{"compound": "OH-terminated Cu2O(100) (5.6 bridging groups per nm², a model for native Cu oxide) relative to methyl-terminated amorphous SiO2 (2.8 Si-CH3 and 1.4 OH per nm², a model for SiOCH)", "system": "initial uptake of bis(ethylcyclopentadienyl)ruthenium after the inhibitor acetic acid (100 Pa; a layer with a one-molecule gap in each cell wherever it stays, which leaves SiOCH with none), precursor at 10 Pa", "method": "transition-state theory on HSE06-D3(BJ)//r²SCAN+rVV10 (no better than guessing on published processes)", "remark": "r2SCAN+rVV10 missed its lab check on sticking probabilities; first steps on ideal surfaces, not a film's selectivity; one patch of a glass that a learned potential made; the limits are for a further step that takes 1 s or no time; the slab may have a lower form; this approach missed its lab check on selectivity; uptake on SiOCH may be too high; uptake on oxidised Cu may be too low", "lower limit of log10 of the uptake rate on oxidized Cu over that on SiOCH at 150 °C": -2.2, "upper bound on log10(r_ox-Cu/r_SiOCH) at 150 °C": 1.1}